Calculated properties

formula & system & functional & remark & result \\
\hline
ferroelectric orthorhombic hafnium oxide & F_O–V_O, in its lowest form at each charge & HSE06 & not checked against measurements & relaxation volume for q = -1, EF at the VBM 1.1 Å3; relaxation volume in charge state -1 with the Fermi level at the conduction band minimum -0.3 Å3; strain derivative of the defect formation energy, dE_f/dε, for biaxial tension in the (001) plane, q = -1, EF at the VBM -2 meV/%; linear coefficient of E_f(ε) for uniaxial stress in the [100] direction, ε > 0 in tension, charge state -1, εF at the VBM 23 meV/% \\
the reaction CHOH* → CH* + OH* on Si-terminated tetragonal MoSi2(112) & - & r2SCAN+rVV10//rev-vdW-DF2 & the same calculation in rev-vdW-DF2 missed its lab check; the surface itself rearranges & reaction barrier measured from the adsorbed reactant 0.60 eV \\
V_O defect in amorphous In-Ga-Zn oxide, In/Ga/Zn = 4/2/3 & 168-atom sample no. 3 & DD-PBE0 + transition-state theory with r2SCAN prefactors & a learned potential made the glass; not checked against measurements; corrected for the glass's own relaxation & lg(D / cm² s⁻¹) at 100 °C for q = +2 -23.1; lg(D / cm² s⁻¹) at 200 °C for q = +2 -18.5; lg(D / cm² s⁻¹) at 300 °C for q = +2 -15.4; lg(D / cm² s⁻¹) at 400 °C for q = +2 -13.2 \\
clean CoSi2(111) surface with Si–Co–Si trilayer termination & C atom (in CH3; bonded to 3 H, and to Si of the surface) of reacted ZnMe2 (split into CH3Zn (on Co) and CH3 (on Si)), coverage 0.91 per nm² & r2SCAN on r2SCAN+rVV10 geometries & other products may be lower & atoms-in-molecules (AIM) charge on C in the ground state -0.75 e; Bader charge of C with the core hole (hole charge included) -1.37 e; Bader electrons gained by the adsorbate upon core-hole creation (overestimates the charge transfer) 0.43 \\
O dangling bond (back-bonded to two Hf atoms) with added H near the amorphous HfO2/monolayer WSe2 interface & 1.4 Å into the amorphous HfO2 from interface 2 & r2SCAN+rVV10 & one site in one model; shallow levels aren't counted; a lower structure may be missing & thermodynamically stable charge state over the entire 1L-WSe2 band gap 0.00 e \\
single gas-phase pair of neutral Cr and Br atoms & lowest electronic state found & scalar-relativistic r2SCAN & - & HOMO eigenvalue at an interatomic distance of 0.6 Å -3.02 eV; HOMO eigenvalue at an interatomic distance of 0.7 Å -4.69 eV; HOMO eigenvalue at an interatomic distance of 0.8 Å -4.50 eV; HOMO eigenvalue at an interatomic distance of 0.9 Å -4.92 eV; HOMO eigenvalue at an interatomic distance of 1 Å -4.35 eV; HOMO eigenvalue at an interatomic distance of 1.1 Å -4.58 eV \\
Cu2O(100) with 5.6 bridging OH per 100 Å² (model for the native oxide on copper) & bis(ethylcyclopentadienyl)ruthenium adsorbed on a full inhibitor layer of aniline (bound by aniline + OH* → C6H6N* + H2O; 4.2 per nm²), less one molecule per cell,, 1.43 nm² cell & transition-state theory on r2SCAN+rVV10 & not checked against measurements; with estimated vibrations & activation energy for molecular desorption from the Arrhenius equation at 250 °C 0.70 eV; log₁₀ of the Arrhenius prefactor for desorption of the intact molecule, in s⁻¹, at 250 °C 18.2; log10 of the first-order rate constant for molecular desorption in s⁻¹ at 150 °C 9.9; log10 of the first-order rate constant for molecular desorption in s⁻¹ at 250 °C 11.5; log10 of the first-order rate constant for molecular desorption in s⁻¹ at 350 °C 12.6 \\
surface dissociation step CH2CCH2* + * → CH2CCH* + H* on Al/Rh-terminated RhAl(110) & - & harmonic transition-state theory on RPBE//rev-vdW-DF2 & - & log₁₀ of the forward rate constant kf (s⁻¹) at 200 °C 6.6; log₁₀ of the forward rate constant kf (s⁻¹) at 300 °C 7.9; log₁₀ of the forward rate constant kf (s⁻¹) at 400 °C 8.7; log10 kb (s⁻¹ per site, unit coverages) at 300 °C 4.4; log10 of the fraction of gas-phase collisions with the surface that lead to reaction at 300 °C -4.6 \\
gaseous CuF2 & name: copper difluoride & ωB97M-V//ωB97X-D3(BJ) & not checked against measurements; a ground state's spin is unsure & IE_ad 13.10 eV \\
low-density a-InGaZnO4 model with ρ = 4.75 g·cm⁻³ & O atom (bonded to 1 In, 1 Ga and 1 Zn; 2.58 Å from the defect) at an O vacancy holding one H (charge +1; as H on metal; the missing O was bonded to 2 In and 1 Ga; nearest metals Ga at 1.8 Å, In at 2.3 Å, In at 2.4 Å, Ga at 3.3 Å and Zn at 3.4 Å) & HSE06 on r2SCAN geometries & such values missed their lab check; a learned potential made the glass & ¹⁷O quadrupole coupling constant (C_Q) 5.47 MHz \\
gaseous InOF & name: fluorooxoindium & ωB97X-D3(BJ) & - & Hirshfeld charge of the indium atom 0.83 e; Hirshfeld charge of the oxygen atom -0.51 e; Hirshfeld charge of the fluorine atom -0.32 e \\
H/Si(100)-(2×1) at 1 ML coverage (one H on each dimerized Si) & band of the Si-H stretch of SiH bonded to three Si (2 modes per cell) at the reacting site before the step Si-H* + SiMe3Cl → Si-SiMe3* + HCl, 1.2 nm² cell & PBEsol & - & intensity-weighted average harmonic wavenumber 2095 cm^-1 \\
Ru(acac)3 adsorbed on amorphous Si3N4 with 4.3 NH2 and 4.3 NH per nm² & coverage 0.43 per nm², intact & HSE06-D3//r2SCAN+rVV10 & not checked against measurements; one small patch, and a learned potential made the glass; the surface is metastable, as it has a lower form & adsorption energy E_ads (negative = exothermic) -1.26 eV \\
gaseous Sc(OH)2⁻ & singlet, anion of: dihydroxoscandium & B2GP-PLYP-D3(BJ)//ωB97X-D3(BJ) & - & singlet–triplet splitting ΔEST (triplet minus singlet, no ZPE) 0.74 eV \\
Si0.5Ge0.5(100)-(2×1), one H per dimer atom, with 6.5 H per nm² then replaced by Cl & removal of one surface atom as SiCl4(g), 1.23 nm² cell & HSE06//r2SCAN+rVV10 & not checked against measurements; an upper bound; one random arrangement of the alloy & energy required for removal at the least strongly held site found, any ligands being taken from the surface 2.82 eV \\
one adsorbed W atom on a (110)-oriented Ta substrate compressed by 1.5% along both in-plane directions & - & r2SCAN+rVV10 & not checked against measurements & activation energy for adatom hopping along the easiest direction 0.732 eV \\
HNMe2 adsorbed on chlorinated rutile TiO2(110), with 2.6 terminal Cl and 2.6 bridging Cl per nm² & coverage 0.87 per nm², intact & rev-vdW-DF2//r2SCAN+rVV10 & not checked against measurements; depends on the slab's thickness & adsorption energy E_ads (negative = exothermic) -1.41 eV \\
reaction RuCp(CO)* → Ru(CO)* + (Cp)* on Ru(10-15) & - & RPBE//rev-vdW-DF2 & this method puts whole depositions too far uphill & reaction energy at infinite separation of the adsorbed species 0.19 eV \\
gas-phase dissociative ionization e⁻ + Cu(nacnac)(PH3) → Cu(PH3) + nacnac⁺ (rearranged) + 2 e⁻ & nacnac: N,N'-dimethyl-2,4-pentanediiminato & PBE0-D3(BJ)//ωB97X-D3(BJ) & not checked against measurements & thermochemical reaction threshold ΔE(0 K) 8.39 eV \\
the gas-phase protolysis MoO2Cl2 + HCOOH → MoO2(HCOO)Cl + HCl & - & r2SCAN-D4//ωB97X-D3(BJ) & the same calculation in ωB97M-V missed its lab check on transition metals' reaction enthalpies & enthalpy change from reactants to products at 298 K 22.1 kJ mol⁻¹ \\
elementary step SiCH3* + * → CH3* + Si* on Ir(111) & - & rev-vdW-DF2 & not checked against measurements & reaction energy at infinite separation of the adsorbed species 0.75 eV \\
amorphous Ga-Zn-O with Ga:Zn = 2:1 & O atom (bonded to 3 Zn; 3.12 Å from the defect) at an O vacancy (charge 0; the missing O was bonded to 2 Ga and 2 Zn; nearest metals Ga at 1.4 Å, Ga at 1.6 Å, Zn at 2.1 Å, Zn at 2.6 Å and Ga at 3.4 Å) & r2SCAN & such values missed their lab check; a learned potential made the glass & ¹⁷O quadrupole coupling constant (C_Q) 5.05 MHz; quadrupole asymmetry parameter η 0.24 \\
gaseous AsCl2(NHtBu) & name: (tert-butylamino)dichloroarsine & ωB97M-V without VV10//ωB97X-D3(BJ) & not checked against measurements & average static electronic dipole polarizability 17.7 Å3 \\
amorphous Si40O70 cell representing SiOₓ at x = 1.75 & reaction Si-O + HF → Si-F + H-O of one molecule with one Si-O bond, at one 1.62 Å bond picked as typical, with the attacked Si bonded to 4 O, and the leaving O to 2 Si at an angle of 125° to the bond & r2SCAN+rVV10 & barely checked against measurements; the glass is a bond-switching model; probably about 0.2 eV too low, to judge by coupled cluster on molecules; the attacked bond doesn't fully break & TS energy (relative to the isolated molecule and bare glass) 0.83 eV; activation energy relative to the molecule's lowest-energy state next to the bond 1.31 eV \\